DFT results

Task: estimate the r2SCAN result for Sr2NiO3Br (space group P4/nmm).
Answer: electronic density of states near the Fermi level (within about 0.4 eV) 0.268 states/eV per atom, degree of spin polarisation around E_F 53.20 %, Voigt–Reuss–Hill shear modulus 29.56 GPa, VRH-averaged elastic modulus E 71.16 GPa, elastic stiffness constant C11 139.8 GPa and elastic stiffness constant C12 48.23 GPa

Task: estimate the PBEsol result for K4Li2AlGaP4 (space group I222).
Answer: atomic volume 22.6 A^3/atom

Q: What does MACE-MPA-0 (machine-learned potential) give for Li₃ClI₂ (space group Imm2) (remark: without LO-TO splitting)?
A: The highest phonon wavenumber at q = 0 (without LO–TO splitting) is 323 cm-1.

Q: What does rev-vdW-DF2 give for ScAlTe₃ (space group Cmc2₁)?
A: The heat of formation is -0.83 eV per atom.